Simulation summary

Compound  System  Theory  Remark  Result
wurtzite Al0.83Sc0.17N with 8.33% Lu on the cation sublattice  0 GPa, one Al36Sc8Lu4N48 quasirandom supercell, lowest of the unconstrained ferroelectric switching paths found, 48 formula units  r2SCAN+rVV10  -  volume per cation at the transition state 23.02 Å³; (c/a)_TS 1.542; theoretical energy gap (at the transition state) 3.38 eV
vacancy-compensated La-doped Pca2₁ Hf0.5Zr0.5O2, La on 6.25% of cation sites and vacancies on 1.56% of O sites  εxx = εyy = +2% referred to the polar phase's (001) plane, this phase's own lowest-energy orientation, one SQS realization, Hf15Zr15La2O63  r2SCAN+rVV10  -  unit-cell volume per cation site 34.87 Å³; (σxx + σyy)/2 with z along the plane normal, tensile positive 5.3 GPa
vacancy-compensated Ca-doped Pca2₁ HfO2, Ca on 3.12% of cation sites and vacancies on 1.56% of O sites  (001) thin film, -3% epitaxial strain, one Hf31CaO63 SQS supercell, lowest unconstrained path found for ferroelectric switching of 32 f.u.  r2SCAN+rVV10  -  volume per cation at the transition state 32.05 Å³; theoretical energy gap (at the transition state) 4.19 eV
wurtzite AlN with 25% La on the cation sublattice  zero stress, single Al36La12N48 SQS, homogeneous polarization switching via the nonpolar h-BN-like phase  r2SCAN+rVV10  -  volume per cation at the transition state 25.01 Å³; (c/a)_TS 1.340; theoretical energy gap (at the transition state) 1.74 eV
antipolar o-ZrO2 (Pbca) doped with 12.5 cat.% Ga and with F on 6.25% of the anion sites  unstressed, disorder represented by a single Zr28Ga4O60F4 quasirandom cell  r2SCAN+rVV10  -  unit-cell volume per cation site 33.39 Å³
layered hexagonal GaN alloyed with Zn and Ta (33.3% and 16.7% of the cation sublattice, respectively), flat layers imposed  unstressed, disorder represented by a single Ga24Zn16Ta8N48 quasirandom cell  r2SCAN+rVV10  -  unit-cell volume per cation site 23.13 Å³; c/a 1.382
polar orthorhombic (space group No. 29) HfO2 co-substituted with Al (6.25% of cation sites) and Y (6.25% of cation sites) plus compensating O-site vacancies (3.12% of O sites)  0 GPa, one Hf28Al2Y2O62 quasirandom supercell, lowest of the unconstrained ferroelectric switching paths found, 32 formula units  r2SCAN+rVV10  the polar phase is strongly distorted  volume per cation at the transition state 33.28 Å³; theoretical energy gap (at the transition state) 4.22 eV
HfO2 (Pca2₁)  (011) thin film under +2% biaxial strain  r2SCAN+rVV10  -  unit-cell volume per cation site 33.91 Å³; average polar anion displacement relative to the fluorite structure 0.268 Å; (σxx + σyy)/2 with z along the plane normal, tensile positive 7.2 GPa
polar orthorhombic (Pca21) Hf0.5Zr0.5O2 with Ga on 6.25% of the cation sites and compensating vacancies on 1.56% of the O sites  (001) film at -2% biaxial strain, one quasi-random Hf15Zr15Ga2O63 cell, lowest unconstrained path found for polarization reversal in 32 formula units  r2SCAN+rVV10  -  volume per cation at the transition state 32.44 Å³; theoretical energy gap (at the transition state) 4.03 eV
P42/nmc tetragonal ZrO2, Ca on 3.12% of cation sites, compensating O vacancies on 1.56% of O sites  εxx = εyy = +3% referred to the polar phase's (111) plane, this phase's own lowest-energy orientation, one SQS realization, Zr31CaO63  r2SCAN+rVV10  the tetragonal cell is distorted, and is tetragonal only on average  unit-cell volume per cation site 34.76 Å³; (σxx + σyy)/2 with z along the plane normal, tensile positive 4.6 GPa
La/W co-substituted Pca2₁ HfO2 (La on 6.25% of cation sites, W on 3.12% of cation sites)  unstressed, disorder represented by a single Hf29La2WO64 quasirandom cell  r2SCAN+rVV10  -  unit-cell volume per cation site 33.84 Å³; average polar anion displacement relative to the fluorite structure 0.279 Å
La-doped monoclinic ZrO2 (P21/c) with La on 6.25% of cation sites and charge-compensating vacancies on 1.56% of O sites  εxx = εyy = +1% referred to the polar phase's (001) plane, this phase's own lowest-energy orientation, one SQS realization, Zr30La2O63  r2SCAN+rVV10  -  unit-cell volume per cation site 35.74 Å³; (σxx + σyy)/2 with z along the plane normal, tensile positive 3.0 GPa
polar orthorhombic HfO2 containing Zr on 50% of the cation sites in a planar arrangement, adjacent cation planes normal to the a axis being filled in turn  Hf16Zr16O64 cell relaxed to zero stress, spatially uniform P reversal passing through the tetragonal configuration  r2SCAN+rVV10  -  volume per cation at the transition state 33.54 Å³; theoretical energy gap (at the transition state) 4.79 eV
ZrO2 with the monoclinic P21/c structure and dual cation substitution by La (6.25%) and Nb (6.25%)  εxx = εyy = 0% referred to the polar phase's (001) plane, this phase's own lowest-energy orientation, one SQS realization, Zr28La2Nb2O64  r2SCAN+rVV10  -  unit-cell volume per cation site 35.30 Å³; (σxx + σyy)/2 with z along the plane normal, tensile positive -0.7 GPa
Ti-substituted Pca2₁ ZrO2, 6.25% of cation sites  (111) thin film, in-plane biaxial strain +2%, one Zr30Ti2O64 quasirandom supercell, homogeneous ferroelectric switching with the path passing through the tetragonal polymorph  r2SCAN+rVV10  -  volume per cation at the transition state 34.30 Å³; theoretical energy gap (at the transition state) 3.55 eV
polar orthorhombic (Pca21) ZrO2 with Ce on 12.5% of the cation sites, with the dopants filling adjacent cation planes in turn, normal to the polar phase's a axis  stress-free, Zr28Ce4O64 cell, uniform polarization reversal through the tetragonal structure  r2SCAN+rVV10  -  volume per cation at the transition state 34.84 Å³; theoretical energy gap (at the transition state) 2.48 eV
P42/nmc tetragonal ZrO2, Ga on 6.25% of cation sites, compensating O vacancies on 1.56% of O sites  εxx = εyy = +2% referred to the polar phase's (111) plane, this phase's own lowest-energy orientation, one SQS realization, Zr30Ga2O63  r2SCAN+rVV10  the tetragonal cell is distorted, and is tetragonal only on average  unit-cell volume per cation site 34.09 Å³; (σxx + σyy)/2 with z along the plane normal, tensile positive 3.4 GPa
P42/nmc tetragonal HfO2, La on 12.5% of cation sites, compensating O vacancies on 3.12% of O sites  εxx = εyy = -2% referred to the polar phase's (001) plane, this phase's own lowest-energy orientation, one SQS realization, Hf28La4O62  r2SCAN+rVV10  the tetragonal cell is distorted, and is tetragonal only on average  unit-cell volume per cation site 33.84 Å³; (σxx + σyy)/2 with z along the plane normal, tensile positive -4.7 GPa
wurtzite AlN with 8.33% Lu on the cation sublattice  (0001) thin film, +1% epitaxial strain, one Al44Lu4N48 SQS supercell, lowest unconstrained path found for ferroelectric switching of 48 f.u.  r2SCAN+rVV10  -  volume per cation at the transition state 22.18 Å³; (c/a)_TS 1.581; theoretical energy gap (at the transition state) 3.91 eV
Ce-substituted Pca2₁ Hf0.5Zr0.5O2, 6.25% of cation sites  (001)-oriented film at +3% biaxial strain, single Hf15Zr15Ce2O64 special quasirandom structure  r2SCAN+rVV10  -  unit-cell volume per cation site 35.47 Å³; average polar anion displacement relative to the fluorite structure 0.237 Å; (σxx + σyy)/2 with z along the plane normal, tensile positive 11.0 GPa
HfO2 in the tetragonal P42/nmc phase with 6.25% lanthanum and 6.25% tantalum substitution on the cation sublattice  εxx = εyy = -2% referred to the polar phase's (001) plane, this phase's own lowest-energy orientation, one SQS realization, Hf28La2Ta2O64  r2SCAN+rVV10  the tetragonal cell is distorted, and is tetragonal only on average  unit-cell volume per cation site 33.74 Å³; (σxx + σyy)/2 with z along the plane normal, tensile positive -5.3 GPa
yttrium-doped zinc blende Al0.67Sc0.33N, 12.5 at.% on the cation sublattice  unstressed, disorder represented by a single Al26Sc16Y6N48 quasirandom cell  r2SCAN+rVV10  -  unit-cell volume per cation site 24.93 Å³
B1-phase Al0.75Sc0.25N with Si occupying 6.25% of the cation sites and 2.08% of the cation sites vacant for charge compensation  unstressed, disorder represented by a single Al32Sc12Si3N48 quasirandom cell  r2SCAN+rVV10  -  unit-cell volume per cation site 18.02 Å³
vacancy-compensated Ba-doped Pca2₁ HfO2, Ba on 3.12% of cation sites and vacancies on 1.56% of O sites  (111)-oriented film at 0% biaxial strain, single Hf31BaO63 special quasirandom structure  r2SCAN+rVV10  -  unit-cell volume per cation site 33.40 Å³; average polar anion displacement relative to the fluorite structure 0.290 Å; (σxx + σyy)/2 with z along the plane normal, tensile positive -0.2 GPa